Calculated properties

According to r²SCAN, ZrTi₄Ir [C2/m, No. 12] has a shear modulus of 65.7 GPa, a Young's modulus E of 170 GPa, a Poisson's ratio of 0.29, a ρ of 7.60 g/cm3, a bulk modulus of elasticity of 134 GPa and a universal anisotropic index of 0.16.
At the HSE level, BaNiPuO₆ [P2₁/c, No. 14] shows a maximum absolute site-projected moment within Pu spheres of 1.30 μB, a maximum absolute site-projected moment within Ni spheres of 0.91 μB and a maximum absolute site-projected moment within O spheres of 0.18 μB.
According to r²SCAN, LiRa2Fe2N3 [C2/c] has a volume per atom of 18.2 Å³/atom.
At the r²SCAN level, Sr₂Pt₂Ga [Immm, No. 71] shows a computed VBM–CBM gap of 0.00 eV.
According to r²SCAN, Y4RuZn3 [Pmmm] has a shear modulus of 37.4 GPa, a Young's modulus E of 96.1 GPa, a Poisson's ratio of 0.28, a ρ of 6.22 g/cm3, a bulk modulus of elasticity of 74.0 GPa and a universal anisotropic index of 0.56.
At the r2SCAN+rVV10 level, Ba2IrAuN [P4/mmm] shows a plasma energy of 4.56 eV, an rms Fermi velocity ⟨v_F²⟩^(1/2) of 7.31 ×10⁵ m/s, a bulk resistivity × electron mean free path of 17.9 ×10⁻¹⁶ Ω m², a smallest principal plasma frequency of 3.59 eV, a maximum plasma energy ħω_p of 6.06 eV and a resistivity–mean free path product along the best axis of 11.2 ×10⁻¹⁶ Ω m².
According to r²SCAN, ScMgCu₄Zn₂ [P4/mmm, No. 123] has a Sc 3d electron count per atom (filled states) of 2.2, a Sc 3d-band center vs. EF (occupied states) of -2.20 eV, a Cu 3d electron count per atom (filled states) of 9.8, a Cu 3d-band center vs. EF (occupied states) of -3.29 eV, a Zn 3d electron count per atom (filled states) of 10 and a Zn 3d-band center vs. EF (occupied states) of -7.34 eV.
According to r²SCAN, Mg₄AuSn [R-3m, No. 166] has a product of resistivity and electron mean free path along the least favourable axis of 16.8 ×10⁻¹⁶ Ω m².
According to r²SCAN, HfNiRuAl [F-43m, No. 216] has a Fermi-level density of states of 0.57 per eV per atom.
At the HSE level, Cs₃MnF₆ [I4/mmm, No. 139] shows a maximum absolute site-projected moment within Mn spheres of 3.31 μB.
According to r²SCAN, Y₂Sc₂Ge₂C [I4/mmm, No. 139] has an Y-site Vzz of -9.23 ×10²¹ V/m², an Y quadrupolar asymmetry parameter ηQ of 0.00, a Sc-site Vzz of -11.9 ×10²¹ V/m², a Sc quadrupolar asymmetry parameter ηQ of 0.01, a magnitude of the Sc quadrupole coupling constant of 63.5 MHz and a frequency of the uppermost Sc NQR line of 13.6 MHz.
At the r²SCAN level, Ti₂Fe₅SiB₂ [P4/mbm, No. 127] shows a Ti-site Vzz of 2.85 ×10²¹ V/m², a Ti quadrupolar asymmetry parameter ηQ of 0.35, a magnitude of the Ti quadrupole coupling constant of 17.1 MHz, a frequency of the uppermost Ti NQR line of 3.61 MHz, a Si-site Vzz of 2.07 ×10²¹ V/m² and a Si quadrupolar asymmetry parameter ηQ of 0.00.
At the r²SCAN level, LaAcNi₂Sb₂ [P-3m1, No. 164] shows an average imaginary part of the interband relative permittivity (800–2500 nm) of 18.
At the r²SCAN level, Ti₄FeRu [Amm2, No. 38] shows a ΔHf of -0.34 eV per atom.
At the r²SCAN level, Sr₃Pd₃Cu₂ [Cmcm, No. 63] shows a reflectance at 450 nm of 42 %, a reflectance at 550 nm of 46 %, a reflectance at 633 nm of 48 % and a reflectance at 650 nm of 49 %.
At the r²SCAN level, antiperovskite Fe₃SnN shows a saturation magnetization of 1.27 T and a spin polarization P at the Fermi energy of -36 %.
At the r2SCAN+rVV10 level, Er2MgSe4 [Fd-3m] shows an Er 5d electron count per atom (filled states) of 1.8, a Se 4p electron count per atom (filled states) of 4.9 and a DOS-weighted average of E − E_VBM over occupied Se 4p states of -1.83 eV.
According to r2SCAN+rVV10, AgV₄S₈ [Pm, No. 6] has a largest magnetic moment from the spin density integrated over an atomic sphere of 0.86 μB.
According to r²SCAN, La2IrPdAu [P4/nmm] has an imaginary dielectric function ε2 (interband only) at 0.5 eV of 23, an imaginary dielectric function ε2 (interband only) at 0.75 eV of 20, an imaginary dielectric function ε2 (interband only) at 1 eV of 16, an imaginary dielectric function ε2 (interband only) at 1.25 eV of 22, an imaginary dielectric function ε2 (interband only) at 1.5 eV of 25 and an imaginary dielectric function ε2 (interband only) at 2 eV of 21.
At the r2SCAN+U level, Ce6RuBr10 [P-1] shows a ΔHf of -1.91 eV per atom.
According to r²SCAN, Ti4CSb2P [P-3m1] has an imaginary dielectric function ε2 (interband only) at 0.5 eV of 48, an imaginary dielectric function ε2 (interband only) at 0.75 eV of 39, an imaginary dielectric function ε2 (interband only) at 1 eV of 38, an imaginary dielectric function ε2 (interband only) at 1.25 eV of 36, an imaginary dielectric function ε2 (interband only) at 1.5 eV of 28 and an imaginary dielectric function ε2 (interband only) at 2 eV of 16.
At the r²SCAN level, NiRh₄CuIn₂ [P4/mmm, No. 123] shows an unscreened free-electron (Drude) plasma energy of 4.56 eV, a lowest bare plasma energy over all polarisations of 4.50 eV, a plasmonic quality factor −ε1/ε2 at 633 nm of 0.23, an absorptance averaged over the solar spectrum in the opaque limit of 38 %, a VLT (10 nm film) of 22 % and a width of the energy range where the principal components of Re ε differ in sign of 0.00 eV.
At the r²SCAN level, AuGa2 [Fm-3m] shows an imaginary dielectric function ε2 (interband only) at 3 eV of 12 and an imaginary dielectric function ε2 (interband only) at 5 eV of 3.5.
According to r²SCAN, Li₆FeH₈ [Fm-3m, No. 225] has a minimum Fe–H interatomic distance of 1.64 Å and a minimum Li–H interatomic distance of 1.95 Å.